Compound; Symmetry; Case; Method; Remark; Result
Al5BN6; P-62m, no. 189; -; LDA; doubtful: it includes the strain energy of another functional's geometry; ΔE_mix vs. P-6m2 BN and P-6m2 AlN 136.9 meV per atom
ordered InP0.75Sb0.25; I-42m, no. 121; neutral antisite P on the Sb sublattice (PSb), supercell of 32 atoms; GGA-PBEsol; -; "average displacement of first-nearest-neighbor atoms away from the defect site -0.178 Å; maximum change in position of a host atom 0.180 Å"